Relaxed structures from a DFT study of P on Si's site at the C core of the basal 90° Shockley partial in SiC (P63mc)

They can include metastable forms and reference structures, such as a clean host or a free molecule. Learned potentials proposed many of the starting structures, and made any amorphous part.

The defect in the dipole's cell (C448PSi447, charge +1), relaxed in r2SCAN:
896
Lattice="19.5304 -20.1947 -1.4829 17.7455 20.1947 1.5496 0 0 12.3107" pbc="T T T"
C 7.01 -2.987 -0.081
Si 5.339 -2.269 -0.104
C 19.104 -17.969 -0.038
Si 20.897 -17.342 -0.038
C 20.983 -15.45 -0.013
C 15.689 -15.424 -0.017
Si 17.461 -14.8 -0.011
Si 22.773 -14.824 -0.006
C 17.499 -12.907 0.011
C 22.814 -12.922 0.02
Si 15.736 -12.275 0.012
Si 21.04 -12.284 0.019
Si 26.389 -12.315 0.044
C 10.428 -10.414 0.022
C 15.736 -10.395 0.031
C 21.052 -10.391 0.038
Si 13.963 -9.778 0.032
Si 19.272 -9.759 0.039
Si 24.619 -9.747 0.048
C 8.648 -7.949 0.004
C 13.941 -7.898 0.05
Si 10.42 -7.357 0.037
C 31.813 -5.317 0.026
Si 6.933 -4.866 -0.031
Si 28.179 -4.575 0.035
C 33.737 -2.811 -0.01
C 28.17 -2.601 0
Si 31.968 -2.149 -0.025
C 26.399 -10.399 0.05
C 19.25 -7.863 0.059
C 24.616 -7.831 0.063
C 29.973 -7.826 0.05
Si 15.697 -7.258 0.059
Si 21.022 -7.23 0.065
Si 26.399 -7.177 0.065
C 10.411 -5.504 0.062
C 15.643 -5.374 0.084
C 20.968 -5.339 0.087
C 26.384 -5.256 0.079
Si 12.14 -4.82 0.084
Si 17.392 -4.727 0.09
Si 22.737 -4.692 0.094
C 12.082 -2.931 0.132
C 17.276 -2.834 0.114
C 22.62 -2.799 0.124
Si 15.482 -2.219 0.124
Si 20.793 -2.186 0.118
Si 26.225 -2.075 0.131
C 20.575 -0.303 0.138
Si 18.77 0.323 0.128
Si 10.323 -2.408 0.153
C 15.252 -0.333 0.151
Si 13.431 0.28 0.197
Si 24.047 0.37 0.194
C 25.841 -0.22 0.299
C 9.893 -0.565 0.446
C 8.312 -0.541 1.046
C 29.622 -0.194 1.301
C 4.44 -2.868 1.445
Si 7.885 -2.408 1.439
Si 2.712 -2.214 1.447
C 2.944 -0.317 1.401
Si 4.758 0.306 1.379
Si 31.411 0.387 1.422
C 4.934 2.185 1.427
Si 18.243 -17.331 1.504
C 23.656 -15.471 1.528
C 18.328 -15.44 1.524
Si 14.832 -14.776 1.526
Si 20.108 -14.81 1.53
C 14.857 -12.893 1.548
Si 13.091 -12.271 1.549
Si 7.767 -7.353 1.538
C 7.78 -5.493 1.522
C 31 -2.759 1.528
Si 34.669 -2.185 1.522
Si 29.208 -2.05 1.498
C 34.883 -0.291 1.485
Si 36.684 0.335 1.497
C 31.587 2.275 1.495
Si 6.762 2.763 1.451
Si 33.359 2.883 1.509
Si 28.166 3.021 1.523
C 6.822 4.663 1.486
C 28.179 4.87 1.539
Si 29.948 5.452 1.537
C 12.206 9.777 1.549
Si 10.429 10.438 1.542
Si 15.776 10.408 1.549
C 15.8 12.31 1.528
C 21.099 12.285 1.533
Si 17.584 12.932 1.526
Si 22.87 12.884 1.534
Si 12.242 12.975 1.527
C 17.645 14.826 1.504
C 22.907 14.764 1.51
Si 14.099 15.486 1.501
Si 19.433 15.452 1.499
C 19.557 17.351 1.467
Si 17.81 17.996 1.467
C 20.151 -12.912 1.553
C 25.489 -12.95 1.574
Si 18.382 -12.281 1.554
Si 23.712 -12.294 1.565
C 13.088 -10.404 1.566
C 18.388 -10.393 1.574
C 23.726 -10.39 1.582
Si 11.313 -9.806 1.564
Si 16.613 -9.764 1.575
Si 21.942 -9.754 1.582
Si 27.291 -9.747 1.593
C 11.301 -7.942 1.576
C 16.588 -7.874 1.595
C 21.928 -7.851 1.601
C 27.296 -7.82 1.6
Si 13.054 -7.298 1.591
Si 18.352 -7.242 1.601
Si 23.707 -7.209 1.606
Si 29.079 -7.17 1.588
C 13.018 -5.422 1.619
C 18.294 -5.354 1.624
C 23.665 -5.31 1.626
C 29.093 -5.236 1.575
Si 9.542 -4.916 1.601
Si 14.753 -4.752 1.628
Si 20.054 -4.713 1.63
Si 30.924 -4.659 1.561
Si 25.445 -4.645 1.63
C 10.512 2.082 1.65
C 15.938 2.202 1.649
C 21.249 2.23 1.645
C 26.43 2.39 1.637
Si 12.311 2.772 1.647
Si 17.703 2.838 1.639
Si 22.987 2.877 1.644
C 12.236 4.671 1.603
C 17.615 4.727 1.61
C 22.921 4.762 1.609
Si 8.627 5.284 1.561
Si 14.023 5.333 1.602
Si 19.38 5.366 1.606
Si 24.664 5.432 1.595
C 8.635 7.213 1.553
C 13.991 7.24 1.577
C 19.339 7.259 1.582
C 24.643 7.303 1.576
C 29.954 7.322 1.557
Si 12.204 7.864 1.568
Si 17.559 7.88 1.577
Si 22.869 7.894 1.578
Si 28.18 7.922 1.561
C 17.55 9.772 1.556
C 22.856 9.768 1.561
Si 21.088 10.396 1.555
Si 26.397 10.38 1.564
C 9.555 -3.076 1.665
C 14.65 -2.859 1.66
C 19.933 -2.82 1.654
C 25.351 -2.746 1.667
Si 12.87 -2.262 1.681
Si 18.125 -2.201 1.655
Si 23.486 -2.156 1.668
C 17.918 -0.316 1.669
C 23.218 -0.278 1.719
Si 16.107 0.31 1.681
Si 21.418 0.339 1.681
C 12.573 -0.378 1.761
Si 10.714 0.188 1.892
Si 26.623 0.545 1.881
Si 7.47 0.22 2.766
Si 28.833 0.549 2.804
C 5.618 -0.358 2.876
C 19.104 -17.969 3.04
Si 20.898 -17.343 3.04
Si 6.933 -4.855 3.045
C 7.009 -2.975 2.991
Si 5.329 -2.255 2.977
C 32.239 -0.262 2.975
Si 2.074 0.324 2.956
Si 34.036 0.35 3.019
C 7.683 2.105 2.966
C 2.241 2.213 2.978
C 34.206 2.24 3.045
C 29.009 2.395 3.04
Si 4.048 2.832 2.979
Si 30.767 2.944 3.042
Si 5.928 5.331 3.033
C 14.976 14.842 3.043
C 20.29 14.81 3.043
Si 22.069 15.42 3.04
Si 16.778 15.466 3.038
C 16.897 17.364 3.012
C 20.984 -15.451 3.064
C 15.689 -15.424 3.061
Si 17.461 -14.8 3.067
Si 22.774 -14.824 3.072
C 17.499 -12.907 3.089
C 22.815 -12.921 3.098
Si 15.736 -12.275 3.09
Si 21.04 -12.284 3.097
Si 26.389 -12.314 3.122
C 10.428 -10.414 3.1
C 15.736 -10.395 3.109
C 21.052 -10.39 3.116
C 26.399 -10.398 3.128
Si 13.963 -9.778 3.109
Si 19.272 -9.759 3.117
Si 24.619 -9.747 3.126
C 8.648 -7.95 3.082
C 13.941 -7.899 3.128
C 19.25 -7.863 3.137
C 24.615 -7.831 3.141
C 29.973 -7.825 3.128
Si 10.42 -7.356 3.114
Si 15.697 -7.258 3.137
Si 21.022 -7.23 3.143
Si 26.399 -7.177 3.143
C 10.411 -5.503 3.138
C 31.813 -5.317 3.103
Si 28.179 -4.575 3.112
C 33.737 -2.811 3.068
C 28.17 -2.601 3.077
Si 31.968 -2.149 3.053
Si 9.549 2.696 3.141
C 9.527 4.624 3.117
C 14.935 4.71 3.147
C 20.275 4.738 3.15
C 25.545 4.833 3.134
C 30.812 4.818 3.07
Si 11.322 5.298 3.132
Si 16.711 5.354 3.144
Si 22.031 5.382 3.144
Si 27.3 5.467 3.089
C 11.31 7.219 3.109
C 16.671 7.253 3.119
C 21.995 7.269 3.12
C 27.295 7.328 3.098
Si 9.531 7.866 3.093
Si 14.885 7.874 3.113
Si 20.22 7.884 3.117
Si 25.52 7.913 3.111
C 9.536 9.787 3.081
C 14.882 9.773 3.092
C 20.207 9.769 3.097
C 25.511 9.775 3.105
Si 13.105 10.417 3.085
Si 18.438 10.404 3.091
Si 23.737 10.385 3.097
C 13.126 12.329 3.068
C 18.458 12.301 3.068
C 23.739 12.261 3.078
Si 14.919 12.945 3.064
Si 20.233 12.918 3.067
C 15.644 -5.374 3.162
C 20.967 -5.338 3.164
C 26.384 -5.256 3.157
Si 12.14 -4.819 3.162
Si 17.392 -4.727 3.168
Si 22.737 -4.692 3.172
C 12.083 -2.933 3.21
C 17.276 -2.834 3.192
C 22.62 -2.799 3.202
Si 10.323 -2.407 3.237
Si 15.482 -2.219 3.202
Si 20.792 -2.186 3.196
Si 26.225 -2.075 3.209
C 15.252 -0.333 3.229
C 20.575 -0.303 3.215
Si 18.769 0.323 3.206
C 13.245 2.17 3.198
C 18.605 2.216 3.182
C 23.867 2.261 3.189
Si 15.022 2.819 3.183
Si 20.358 2.852 3.179
Si 25.57 2.971 3.174
Si 13.428 0.279 3.275
Si 24.047 0.37 3.272
C 25.841 -0.219 3.377
C 9.892 -0.572 3.525
C 8.309 -0.562 4.168
C 29.622 -0.194 4.378
Si 4.752 0.297 4.447
C 4.436 -2.874 4.524
Si 7.89 -2.395 4.519
Si 2.711 -2.214 4.527
C 2.932 -0.317 4.487
Si 31.412 0.387 4.5
C 4.936 2.185 4.505
Si 6.773 2.772 4.52
C 19.557 17.351 4.544
Si 17.811 17.996 4.544
C 18.012 19.892 4.516
Si 18.243 -17.332 4.581
C 23.656 -15.47 4.607
C 18.328 -15.441 4.602
Si 14.832 -14.776 4.603
Si 20.108 -14.81 4.607
C 14.857 -12.893 4.625
C 20.151 -12.912 4.631
Si 13.091 -12.271 4.627
Si 18.382 -12.281 4.632
Si 23.712 -12.293 4.643
C 13.088 -10.404 4.644
Si 11.313 -9.806 4.642
Si 7.766 -7.351 4.614
C 7.779 -5.492 4.597
Si 30.924 -4.659 4.639
C 31 -2.758 4.605
Si 34.67 -2.185 4.6
Si 29.209 -2.05 4.576
C 34.883 -0.291 4.563
Si 36.684 0.334 4.574
C 31.587 2.275 4.573
Si 33.36 2.883 4.586
Si 28.166 3.021 4.601
C 6.82 4.675 4.57
C 28.179 4.87 4.617
Si 8.627 5.29 4.638
Si 29.948 5.452 4.614
C 8.636 7.218 4.631
C 29.954 7.322 4.635
Si 12.205 7.866 4.646
Si 28.18 7.922 4.639
C 12.206 9.778 4.627
C 17.55 9.772 4.633
C 22.856 9.768 4.639
Si 10.429 10.439 4.62
Si 15.776 10.408 4.627
Si 21.088 10.397 4.632
Si 26.397 10.38 4.642
C 15.8 12.311 4.606
C 21.099 12.285 4.61
Si 17.584 12.932 4.603
Si 22.87 12.886 4.611
Si 12.242 12.975 4.604
C 17.645 14.826 4.581
C 22.908 14.767 4.587
Si 14.099 15.486 4.579
Si 19.434 15.452 4.576
C 25.488 -12.946 4.654
C 18.388 -10.393 4.651
C 23.725 -10.389 4.66
Si 16.613 -9.764 4.652
Si 21.942 -9.753 4.66
Si 27.291 -9.747 4.671
C 11.301 -7.942 4.653
C 16.588 -7.874 4.673
C 21.928 -7.85 4.678
C 27.296 -7.82 4.678
Si 13.054 -7.298 4.669
Si 18.352 -7.242 4.679
Si 23.706 -7.209 4.683
Si 29.079 -7.17 4.666
C 13.018 -5.423 4.697
C 18.294 -5.354 4.702
C 23.665 -5.31 4.704
C 29.093 -5.236 4.653
Si 9.543 -4.918 4.679
Si 14.753 -4.752 4.706
Si 20.053 -4.713 4.708
Si 25.445 -4.645 4.707
C 9.556 -3.084 4.744
C 14.65 -2.858 4.739
C 19.932 -2.82 4.732
C 25.351 -2.746 4.745
Si 18.125 -2.201 4.733
Si 23.486 -2.156 4.745
C 17.917 -0.316 4.746
C 10.509 2.086 4.724
C 15.938 2.202 4.726
C 21.249 2.23 4.723
C 26.43 2.39 4.714
Si 12.307 2.772 4.724
Si 17.702 2.838 4.717
Si 22.987 2.877 4.722
C 12.237 4.673 4.681
C 17.614 4.727 4.688
C 22.921 4.762 4.687
Si 14.023 5.334 4.68
Si 19.38 5.366 4.684
Si 24.664 5.432 4.672
C 13.992 7.24 4.655
C 19.339 7.259 4.66
C 24.643 7.303 4.654
Si 17.559 7.88 4.655
Si 22.869 7.894 4.655
Si 12.869 -2.26 4.759
C 12.573 -0.377 4.841
C 23.218 -0.278 4.797
Si 16.106 0.31 4.759
Si 21.418 0.339 4.758
Si 10.706 0.188 4.966
Si 26.623 0.545 4.959
Si 7.488 0.208 5.828
Si 28.833 0.549 5.882
C 5.62 -0.359 5.95
Si 2.069 0.323 6.035
C 7.685 2.104 6.044
C 19.104 -17.969 6.118
Si 20.898 -17.343 6.117
C 20.984 -15.451 6.143
C 15.689 -15.424 6.138
Si 17.461 -14.8 6.144
Si 22.774 -14.824 6.149
Si 6.933 -4.854 6.121
C 7.009 -2.978 6.069
C 33.738 -2.811 6.146
Si 5.331 -2.254 6.05
Si 31.968 -2.149 6.13
C 32.24 -0.262 6.053
Si 34.037 0.35 6.097
C 2.24 2.214 6.057
C 34.206 2.24 6.123
C 29.009 2.395 6.118
Si 4.051 2.83 6.052
Si 30.767 2.944 6.12
C 30.812 4.818 6.148
Si 5.928 5.335 6.111
C 13.127 12.329 6.146
C 18.457 12.301 6.146
Si 14.919 12.945 6.142
Si 20.233 12.918 6.145
C 14.976 14.842 6.121
C 20.289 14.809 6.12
Si 22.068 15.421 6.118
Si 16.778 15.466 6.116
C 16.898 17.364 6.089
C 17.499 -12.907 6.166
C 22.815 -12.921 6.176
Si 15.736 -12.275 6.167
Si 21.04 -12.284 6.174
Si 26.389 -12.314 6.2
C 10.428 -10.413 6.178
C 15.736 -10.395 6.187
C 21.052 -10.39 6.194
C 26.399 -10.398 6.206
Si 13.963 -9.778 6.187
Si 19.272 -9.759 6.195
Si 24.619 -9.747 6.203
C 8.647 -7.949 6.16
C 13.94 -7.898 6.206
C 19.25 -7.863 6.215
C 24.616 -7.831 6.219
C 29.973 -7.825 6.206
Si 10.42 -7.357 6.192
Si 15.696 -7.258 6.215
Si 21.022 -7.23 6.22
Si 26.399 -7.177 6.22
C 10.411 -5.505 6.216
C 15.643 -5.373 6.24
C 20.967 -5.338 6.242
C 26.384 -5.256 6.235
C 31.813 -5.317 6.181
Si 12.139 -4.819 6.239
Si 17.392 -4.727 6.245
Si 22.737 -4.692 6.249
Si 28.179 -4.575 6.19
C 28.17 -2.601 6.155
Si 9.546 2.697 6.215
C 9.528 4.627 6.194
C 14.935 4.711 6.225
C 20.275 4.738 6.227
C 25.545 4.833 6.212
Si 11.322 5.3 6.209
Si 16.711 5.355 6.221
Si 22.031 5.382 6.222
Si 27.3 5.467 6.167
C 11.31 7.22 6.187
C 16.671 7.253 6.197
C 21.995 7.269 6.198
C 27.295 7.328 6.176
Si 9.531 7.867 6.171
Si 14.885 7.874 6.191
Si 20.22 7.884 6.195
Si 25.52 7.913 6.189
C 9.536 9.788 6.159
C 14.882 9.773 6.169
C 20.207 9.769 6.175
C 25.511 9.775 6.182
Si 13.105 10.418 6.163
Si 18.438 10.404 6.168
Si 23.737 10.386 6.175
C 23.739 12.261 6.155
C 12.082 -2.931 6.288
C 17.275 -2.834 6.27
C 22.62 -2.799 6.28
Si 10.321 -2.408 6.313
Si 15.481 -2.218 6.28
Si 20.792 -2.187 6.274
Si 26.225 -2.075 6.286
C 15.251 -0.333 6.307
C 20.575 -0.303 6.293
Si 18.769 0.323 6.283
Si 24.047 0.37 6.35
C 13.245 2.172 6.275
C 18.605 2.216 6.26
C 23.867 2.261 6.267
Si 15.022 2.82 6.26
Si 20.358 2.852 6.256
Si 25.57 2.971 6.251
Si 13.427 0.281 6.352
C 25.841 -0.22 6.455
C 9.888 -0.573 6.612
C 8.305 -0.56 7.264
C 29.622 -0.194 7.456
Si 4.753 0.296 7.513
C 4.438 -2.874 7.601
Si 7.888 -2.395 7.594
Si 2.712 -2.213 7.603
C 2.932 -0.317 7.564
C 34.883 -0.291 7.642
Si 31.412 0.387 7.578
C 4.937 2.185 7.581
Si 6.775 2.77 7.588
C 6.821 4.674 7.648
C 19.556 17.35 7.623
Si 17.81 17.996 7.623
C 18.008 19.892 7.596
Si 18.243 -17.331 7.659
C 23.656 -15.471 7.684
C 18.328 -15.44 7.68
Si 14.832 -14.776 7.681
Si 20.108 -14.81 7.685
C 25.489 -12.95 7.733
C 14.857 -12.893 7.703
C 20.151 -12.912 7.708
Si 13.091 -12.271 7.704
Si 18.382 -12.281 7.709
Si 23.712 -12.294 7.721
C 13.088 -10.404 7.722
C 18.388 -10.393 7.729
C 23.726 -10.391 7.738
Si 11.313 -9.806 7.72
Si 16.613 -9.764 7.73
Si 21.942 -9.754 7.737
Si 27.291 -9.747 7.749
C 11.301 -7.943 7.731
Si 7.766 -7.351 7.692
Si 13.054 -7.297 7.747
Si 29.079 -7.17 7.744
C 7.779 -5.492 7.675
C 29.093 -5.236 7.731
Si 30.924 -4.659 7.717
C 31 -2.758 7.683
Si 34.67 -2.185 7.678
Si 29.209 -2.05 7.654
Si 36.685 0.334 7.654
C 31.587 2.275 7.651
Si 33.36 2.883 7.664
Si 28.166 3.021 7.679
C 28.179 4.87 7.694
Si 8.627 5.29 7.714
Si 24.664 5.432 7.75
Si 29.948 5.452 7.692
C 8.636 7.218 7.709
C 13.992 7.24 7.733
C 19.339 7.259 7.737
C 24.643 7.303 7.731
C 29.954 7.322 7.712
Si 12.205 7.866 7.724
Si 17.559 7.88 7.733
Si 22.869 7.895 7.733
Si 28.18 7.922 7.716
C 12.206 9.778 7.705
C 17.55 9.772 7.711
C 22.856 9.768 7.716
Si 10.429 10.439 7.698
Si 15.776 10.408 7.705
Si 21.088 10.397 7.71
Si 26.397 10.38 7.72
C 15.8 12.31 7.684
C 21.099 12.285 7.688
Si 17.584 12.932 7.681
Si 22.87 12.886 7.689
Si 12.242 12.975 7.682
C 17.645 14.826 7.659
C 22.908 14.765 7.665
Si 14.099 15.486 7.656
Si 19.433 15.452 7.654
C 16.588 -7.874 7.75
C 21.928 -7.851 7.756
C 27.296 -7.82 7.756
Si 18.352 -7.242 7.757
Si 23.707 -7.209 7.761
C 13.017 -5.421 7.775
C 18.294 -5.354 7.78
C 23.665 -5.31 7.782
Si 9.542 -4.918 7.756
Si 14.752 -4.751 7.784
Si 20.053 -4.713 7.786
Si 25.445 -4.645 7.785
C 9.555 -3.085 7.822
C 14.648 -2.857 7.817
C 19.933 -2.82 7.81
C 25.351 -2.746 7.822
Si 12.866 -2.258 7.837
Si 18.125 -2.201 7.81
Si 23.486 -2.156 7.823
C 17.918 -0.315 7.824
Si 16.107 0.31 7.836
Si 21.418 0.339 7.836
C 10.51 2.089 7.802
C 15.938 2.203 7.804
C 21.249 2.23 7.8
C 26.43 2.39 7.792
Si 12.308 2.774 7.801
Si 17.703 2.838 7.794
Si 22.987 2.877 7.799
C 12.237 4.674 7.758
C 17.615 4.727 7.765
C 22.921 4.762 7.764
Si 14.023 5.334 7.757
Si 19.38 5.366 7.761
C 12.571 -0.374 7.92
C 23.218 -0.278 7.875
Si 10.705 0.196 8.043
Si 26.623 0.545 8.036
Si 7.481 0.213 8.896
C 5.62 -0.357 9.022
Si 28.833 0.549 8.959
Si 5.331 -2.253 9.125
C 32.239 -0.262 9.13
Si 2.077 0.323 9.113
C 7.686 2.1 9.123
C 2.241 2.213 9.135
Si 4.048 2.831 9.124
C 19.104 -17.969 9.195
Si 20.897 -17.342 9.194
C 20.983 -15.45 9.22
C 15.689 -15.424 9.216
Si 17.461 -14.8 9.222
Si 22.773 -14.824 9.226
C 17.499 -12.907 9.244
Si 15.736 -12.275 9.245
C 8.647 -7.949 9.237
Si 6.934 -4.854 9.199
C 7.013 -2.972 9.15
C 33.737 -2.811 9.223
C 28.17 -2.601 9.233
Si 31.968 -2.149 9.208
Si 34.036 0.35 9.175
C 34.206 2.24 9.201
C 29.009 2.395 9.195
Si 30.767 2.944 9.197
C 30.812 4.818 9.225
Si 5.929 5.33 9.188
Si 27.3 5.467 9.244
Si 9.531 7.866 9.249
C 9.536 9.787 9.238
C 14.882 9.773 9.247
Si 13.105 10.417 9.241
Si 18.438 10.404 9.246
C 13.127 12.329 9.224
C 18.457 12.301 9.224
C 23.739 12.261 9.233
Si 14.92 12.945 9.219
Si 20.233 12.918 9.222
C 14.976 14.842 9.199
C 20.289 14.809 9.198
Si 22.068 15.421 9.194
Si 16.778 15.466 9.194
C 16.898 17.364 9.168
C 22.814 -12.922 9.254
Si 21.04 -12.284 9.252
Si 26.389 -12.315 9.278
C 10.428 -10.414 9.256
C 15.736 -10.395 9.264
C 21.052 -10.391 9.271
C 26.399 -10.399 9.284
Si 13.963 -9.778 9.265
Si 19.272 -9.759 9.272
Si 24.619 -9.747 9.281
C 13.94 -7.898 9.283
C 19.25 -7.863 9.292
C 24.616 -7.831 9.296
C 29.973 -7.826 9.283
Si 10.42 -7.358 9.27
Si 15.696 -7.258 9.292
Si 21.022 -7.23 9.298
Si 26.399 -7.177 9.298
C 10.411 -5.505 9.294
C 15.643 -5.373 9.317
C 20.968 -5.339 9.32
C 26.384 -5.256 9.312
C 31.813 -5.317 9.259
Si 12.137 -4.817 9.317
Si 17.392 -4.727 9.323
Si 22.737 -4.692 9.327
Si 28.179 -4.575 9.268
C 17.275 -2.834 9.347
C 18.605 2.216 9.337
C 23.867 2.261 9.345
Si 9.549 2.698 9.291
Si 15.023 2.82 9.338
Si 20.358 2.852 9.334
Si 25.57 2.971 9.329
C 9.528 4.625 9.272
C 14.936 4.711 9.303
C 20.275 4.738 9.305
C 25.545 4.833 9.29
Si 11.323 5.299 9.286
Si 16.711 5.355 9.299
Si 22.031 5.382 9.299
C 11.31 7.22 9.264
C 16.671 7.253 9.275
C 21.995 7.269 9.276
C 27.295 7.328 9.253
Si 14.885 7.874 9.269
Si 20.22 7.884 9.273
Si 25.52 7.913 9.266
C 20.207 9.769 9.252
C 25.511 9.775 9.26
Si 23.737 10.386 9.253
C 12.076 -2.926 9.367
C 22.62 -2.799 9.357
Si 10.311 -2.406 9.391
Si 15.482 -2.218 9.357
Si 20.793 -2.186 9.351
Si 26.225 -2.075 9.364
C 15.253 -0.333 9.384
C 20.575 -0.303 9.371
Si 13.43 0.282 9.428
Si 18.77 0.323 9.361
Si 24.047 0.37 9.427
C 13.246 2.172 9.353
C 25.841 -0.22 9.532
C 9.875 -0.562 9.704
C 8.263 -0.553 10.373
C 29.622 -0.194 10.534
C 2.948 -0.317 10.649
Si 4.765 0.304 10.578
Si 18.243 -17.331 10.737
C 4.442 -2.868 10.681
Si 7.882 -2.415 10.684
Si 2.713 -2.214 10.683
Si 29.208 -2.05 10.731
C 34.883 -0.291 10.719
Si 36.684 0.335 10.731
Si 31.411 0.387 10.655
C 4.934 2.185 10.657
C 31.587 2.275 10.729
Si 6.763 2.762 10.651
Si 33.359 2.883 10.742
C 6.823 4.662 10.731
C 17.645 14.826 10.737
C 22.909 14.768 10.743
Si 14.099 15.486 10.734
Si 19.434 15.452 10.732
C 19.558 17.352 10.702
Si 17.811 17.996 10.702
C 18.014 19.892 10.677
C 23.656 -15.472 10.761
C 18.328 -15.44 10.758
Si 14.832 -14.776 10.759
Si 20.108 -14.81 10.762
C 25.488 -12.95 10.808
C 14.857 -12.893 10.78
C 20.151 -12.912 10.786
Si 13.091 -12.271 10.782
Si 18.382 -12.281 10.787
Si 23.711 -12.294 10.798
C 13.087 -10.404 10.799
C 18.388 -10.393 10.807
C 23.726 -10.391 10.815
Si 11.313 -9.806 10.797
Si 16.613 -9.764 10.808
Si 21.942 -9.754 10.815
Si 27.291 -9.747 10.826
C 11.301 -7.942 10.809
C 16.588 -7.874 10.828
C 21.928 -7.851 10.834
C 27.296 -7.82 10.833
Si 7.766 -7.353 10.769
Si 13.054 -7.297 10.824
Si 18.352 -7.242 10.834
Si 23.707 -7.209 10.839
Si 29.079 -7.17 10.821
C 7.779 -5.493 10.753
C 29.093 -5.236 10.808
Si 9.543 -4.921 10.834
Si 30.924 -4.659 10.795
C 31 -2.759 10.761
Si 34.669 -2.185 10.756
Si 28.166 3.021 10.756
C 12.237 4.672 10.836
C 17.615 4.727 10.843
C 22.921 4.762 10.842
C 28.179 4.87 10.772
Si 8.627 5.284 10.791
Si 14.023 5.334 10.835
Si 19.38 5.366 10.839
Si 24.664 5.432 10.828
Si 29.948 5.452 10.77
C 8.635 7.214 10.787
C 13.991 7.24 10.811
C 19.339 7.259 10.815
C 24.643 7.303 10.809
C 29.954 7.321 10.79
Si 12.204 7.864 10.802
Si 17.559 7.88 10.81
Si 22.869 7.894 10.811
Si 28.18 7.922 10.794
C 12.206 9.777 10.783
C 17.55 9.772 10.789
C 22.856 9.768 10.794
Si 10.429 10.439 10.776
Si 15.776 10.408 10.783
Si 21.088 10.397 10.788
Si 26.397 10.38 10.797
C 15.8 12.311 10.762
C 21.1 12.286 10.766
Si 17.584 12.932 10.759
Si 22.871 12.886 10.767
Si 12.242 12.975 10.76
C 13.018 -5.421 10.851
C 18.294 -5.354 10.857
C 23.665 -5.31 10.859
Si 14.753 -4.752 10.861
Si 20.054 -4.713 10.863
Si 25.445 -4.645 10.863
C 9.552 -3.085 10.901
C 14.649 -2.858 10.893
C 19.933 -2.82 10.887
C 25.351 -2.746 10.9
Si 12.869 -2.261 10.913
Si 18.125 -2.201 10.888
Si 23.486 -2.156 10.901
C 17.918 -0.315 10.902
Si 16.107 0.31 10.914
Si 21.418 0.339 10.914
C 10.515 2.084 10.879
C 15.938 2.203 10.882
C 21.249 2.23 10.878
C 26.43 2.39 10.87
Si 12.313 2.774 10.878
Si 17.703 2.838 10.872
Si 22.987 2.877 10.877
C 12.575 -0.376 10.995
C 23.218 -0.278 10.952
Si 10.722 0.192 11.126
Si 26.623 0.545 11.114
P 7.487 0.204 11.994
Si 28.833 0.549 12.037
C 5.679 -0.339 12.1
C 32.239 -0.262 12.208
Si 2.073 0.326 12.188
C 7.669 2.04 12.19
C 2.24 2.215 12.212
Si 4.047 2.832 12.205
C 16.897 17.364 12.246
Si 34.036 0.35 12.252
C 34.206 2.24 12.278
C 29.009 2.395 12.273
Si 30.767 2.944 12.275
C 9.519 4.609 12.35
C 30.812 4.818 12.303
Si 5.927 5.331 12.265
Si 27.3 5.467 12.322
C 11.308 7.215 12.342
C 27.295 7.328 12.331
Si 9.53 7.865 12.326
Si 14.885 7.874 12.346
Si 25.52 7.913 12.344
C 9.536 9.786 12.315
C 14.882 9.773 12.325
C 20.207 9.769 12.33
C 25.511 9.775 12.337
Si 13.105 10.417 12.319
Si 18.438 10.404 12.324
Si 23.737 10.385 12.33
C 13.127 12.329 12.301
C 18.458 12.301 12.301
C 23.739 12.261 12.311
Si 14.92 12.945 12.297
Si 20.233 12.918 12.3
C 14.976 14.842 12.276
C 20.29 14.81 12.276
Si 22.07 15.42 12.273
Si 16.778 15.466 12.272
C 13.246 2.171 12.431
C 18.605 2.216 12.415
C 23.867 2.261 12.422
Si 9.568 2.681 12.374
Si 15.024 2.82 12.416
Si 20.358 2.852 12.412
Si 25.57 2.971 12.407
C 14.936 4.711 12.381
C 20.275 4.738 12.383
C 25.545 4.833 12.367
Si 11.322 5.293 12.365
Si 16.711 5.355 12.377
Si 22.031 5.382 12.377
C 16.671 7.253 12.352
C 21.996 7.269 12.353
Si 20.22 7.884 12.35
C 18.012 19.893 13.751
